[hybrid DFT (HSE06)] polar o-phase of HfO2 (Pca2_1) with Si substituting 6.25% of the cations and 3.12% of the O sites left vacant without charge compensation, no applied stress, random alloy modelled by one Hf30Si2O62 SQS, single-domain, axis convention: 1 the longest axis, 3 parallel to P on the fluorite-referenced branch (remark: not checked against measurements): piezoelectric stress constant e33 = -1.57 C/m², piezoelectric stress constant e31 = -1.60 C/m², piezoelectric stress constant e32 = -0.98 C/m², piezoelectric stress constant e15 = -0.32 C/m², piezoelectric stress constant e24 = 0.79 C/m²
[DFT (r2SCAN)] wurtzite GaN with Gd on 8.33% of the cation sites, (0001) film at -1% biaxial strain, one quasi-random Ga44Gd4N48 cell, single domain (remark: not checked against measurements): piezoelectric stress constant e33 = 0.81 C/m², piezoelectric stress constant e31 = -0.54 C/m², piezoelectric stress constant e15 = -0.35 C/m², clamped-film piezoelectric coefficient e31,f = -0.80 C/m²